zinc-blende GaAs (space group F-43m) by GGA-PBE => calculated gap between filled and empty levels 0.137 eV
ordered GaTe<sub>0.25</sub>Se<sub>0.75</sub> (space group P3m1), V<sub>Se</sub><sup>0</sup> (site 2 of 3), 32-site supercell by vdW-DF-cx => calculated gap between filled and empty levels 0.076 eV
ordered Si<sub>0.75</sub>Sn<sub>0.25</sub> (space group P-4m2), As<sub>Si</sub> (next to 4 Si), doped at 1 in 24, biaxially strained by +1.6% in the (001) plane by GGA-PBE => calculated gap between filled and empty levels 0.000 eV
lutetium scandium titanium oxide (LuScTi<sub>2</sub>O<sub>7</sub>) (space group C2), titanium-site vanadium, 25% V-doped by HSE => calculated gap between filled and empty levels 2.840 eV, net spin moment of the cell 1 μB, largest spin moment on one atom 0.937 μB
beta-MoSi2 (space group P6222), P substituting for Si, 5.56% P by GGA-PBEsol => calculated gap between filled and empty levels 0.000 eV
InGa<sub>7</sub>As<sub>7</sub>Se (space group P1), intermediate defect pair by LDA => calculated gap between filled and empty levels 0.000 eV
BaPbSn2O6 (space group Amm2), F substituting for O (6-fold site), 16.7% F by GGA-PBEsol => calculated gap between filled and empty levels 0.000 eV
Al<sub>2</sub>NP (space group P3m1), ε<sub>biaxial</sub> = -2%, strain plane (0001) in the ordered-cell basis by HSE => calculated gap between filled and empty levels 0.000 eV
lead tin selenide (Pb<sub>4</sub>SnSe<sub>5</sub>) (space group R-3m), Bi<sub>Se</sub> (site 2 of 3), 6.67% Bi-doped by GGA-PBE => calculated gap between filled and empty levels 0.000 eV
ordered W<sub>0.5</sub>Mo<sub>0.5</sub>S<sub>2</sub> (space group P-6m2), W<sub>i</sub><sup>0</sup>, 24-site supercell by SCAN => calculated gap between filled and empty levels 0.000 eV
ordered ZnSe<sub>0.5</sub>Te<sub>0.5</sub> (space group P3m1), Se<sub>Zn</sub><sup>0</sup> (next to 1 Se and 3 Te), 36-site supercell by LDA => calculated gap between filled and empty levels 0.050 eV
carbon, N<sub>C</sub> in a sheet, on 1 of 32 sublattice sites by PBE+D3(BJ) (remark: doubtful: the moment doesn't fit the electron count, so bands are partly filled on this k-mesh) => calculated gap between filled and empty levels 0.000 eV
AgP2 (space group P21/c), Ge substituting for P (5-fold site), 1 in 16 by GGA-PBEsol => calculated gap between filled and empty levels 0.000 eV
ordered Sn<sub>0.125</sub>Si<sub>0.875</sub> (space group R3), Al<sub>Sn</sub>, 25% Al-doped by GFN1-xTB (tight binding) => calculated gap between filled and empty levels 0.000 eV
ordered Si<sub>0.375</sub>Ge<sub>0.625</sub> (space group Pmm2), V<sub>Ge</sub><sup>0</sup> (site 2 of 4), +0.75% biaxial strain in the (100) plane (cubic {110}), 32-atom supercell by GGA-PBEsol => calculated gap between filled and empty levels 0.000 eV
GeSi<sub>2</sub> (space group P3m1) by LDA => calculated gap between filled and empty levels 0.046 eV
lithium magnesium silicide (Li<sub>2</sub>MgSi) (space group P-43m), V<sub>Li</sub><sup>0</sup> (site 2 of 3), 32-site supercell by LDA => calculated gap between filled and empty levels 0.000 eV
calcium lead telluride (CaPbTe<sub>2</sub>) (space group P4/mmm), V<sub>Te</sub><sup>0</sup> (next to 4 Ca and 2 Pb), 32-site supercell by HSE (remark: doubtful: the step to a band edge, which was taken from another method's bands, may not hold here) => calculated gap between filled and empty levels 0.187 eV
ruthenium germanide (RuGe) (space group Pm-3m), Ge<sub>Ru</sub><sup>0</sup>, 32-site supercell by LDA => calculated gap between filled and empty levels 0.000 eV
yttrium scandium nitride (Y<sub>3</sub>Sc<sub>4</sub>N<sub>7</sub>) (space group R3m) by GGA-PBEsol => calculated gap between filled and empty levels 0.000 eV
Ti<sub>2</sub>Pt<sub>2</sub>GeSi (space group R3m), V<sub>Ge</sub><sup>0</sup>, 24-site supercell by GGA-PBE => calculated gap between filled and empty levels 0.000 eV
GaAlO3 (space group P21), N substituting for O (next to 1 Al and 2 Ga), 16.7% N by HSE06@PBE => calculated gap between filled and empty levels 2.672 eV, net spin moment of the cell 1 μB, largest spin moment on one atom 0.288 μB
Sn4Pt4SbS15 (space group P3m1) by optB88-vdW => calculated gap between filled and empty levels 0.000 eV
In<sub>4</sub>Te<sub>2</sub>SeS (space group P3m1), V<sub>S</sub><sup>0</sup>, 32-site supercell by vdW-DF-cx => calculated gap between filled and empty levels 0.123 eV